DFT results

Yb5Pt2 [C2/c]; r2SCAN; crystal density 11.14 g/cm3; energy relative to the most stable decomposition products -15 meV atom⁻¹; cohesive energy of the solid 3.96 eV atom⁻¹; density of states at the Fermi level 0.87 per eV per atom
Na3PbCr3O8 [R-3m]; r²SCAN+U; crystal density 5.31 g/cm3; energy relative to the most stable decomposition products 117 meV atom⁻¹
Pd2TeSe3 [P1]; r2SCAN; crystal density 6.51 g/cm3; energy relative to the most stable decomposition products 14 meV atom⁻¹; cohesive energy of the solid 3.32 eV atom⁻¹
RhBe2 [Cmcm]; r2SCAN; crystal density 6.80 g/cm3; energy relative to the most stable decomposition products -13 meV atom⁻¹; cohesive energy of the solid 4.94 eV atom⁻¹; density of states at the Fermi level 0.18 per eV per atom [experimental value: RhBe2 (phase not stated): density 6.775 g/cm³ (X-ray density)]
Sr2BiFeO6 [P21/c]; r²SCAN+U; crystal density 6.72 g/cm3; energy relative to the most stable decomposition products -16 meV atom⁻¹
K2Pt3S4 [Fddd]; PBEsol; crystal density 6.27 g/cm3
RuRh3B4 [P-6m2]; r2SCAN; crystal density 9.28 g/cm3; energy relative to the most stable decomposition products 24 meV atom⁻¹; cohesive energy of the solid 6.31 eV atom⁻¹; density of states at the Fermi level 0.18 per eV per atom
Ba2PdH6 [Cmce]; r2SCAN; crystal density 4.96 g/cm3; energy relative to the most stable decomposition products -53 meV atom⁻¹; cohesive energy of the solid 3.04 eV atom⁻¹
Zr2V3Ga [P63/mmc]; r2SCAN; crystal density 6.53 g/cm3; energy relative to the most stable decomposition products 58 meV atom⁻¹; cohesive energy of the solid 4.91 eV atom⁻¹; density of states at the Fermi level 1.03 per eV per atom
Rb2SnO2F2 [I4/mmm]; r²SCAN+rVV10; crystal density 5.16 g/cm3; energy relative to the most stable decomposition products 71 meV atom⁻¹; cohesive energy of the solid 4.23 eV atom⁻¹
Be4AlC2N [P3m1]; r2SCAN; crystal density 2.73 g/cm3; energy relative to the most stable decomposition products 70 meV atom⁻¹; cohesive energy of the solid 5.40 eV atom⁻¹
B4P2O11 [Cm]; r2SCAN; crystal density 1.84 g/cm3; energy relative to the most stable decomposition products 41 meV atom⁻¹; cohesive energy of the solid 6.15 eV atom⁻¹